vdW-DF3-opt2 run on monoclinic calcium bismuth oxide CaBi₂O₄ (001) (space group C2/m), d_slab = 12.2 Å finished: ionization potential = 5.82 eV